DFT results

At the rev-vdW-DF2 level, atomic Cl on mixed-terminated (Co/Si) CoSi(100) precovered with 6.8 CH3 species per nm² (periodic surface cell of 1.17 square nanometres) shows a shortest Cl-Co distance (adsorbate Cl, surface Co) of 2.21 Å.